At the r²SCAN molecular dynamics level, one impact of a neutral 35 eV Ar atom on clean (110) surface of molybdenum (normally incident on a substrate at 0 K, aimed 0.1 Å off the outermost molybdenum atom, along a line 0.10 Å from top-layer molybdenum and 1.47 Å from molybdenum 2.1 Å beneath the top, depths from the outermost substrate atom, negative on the vacuum side) (remark: one trajectory, not a mean) shows a kinetic energy of the target slab 1 fs into the simulation of 0.00 eV, a kinetic energy of the target slab 6 fs into the simulation of 0.00 eV, a kinetic energy of the target slab 11 fs into the simulation of 0.00 eV, a kinetic energy of the target slab 16 fs into the simulation of 0.00 eV, a kinetic energy of the target slab 21.4 fs into the simulation of 0.56 eV and a kinetic energy of the target slab 25.2 fs into the simulation of 7.33 eV.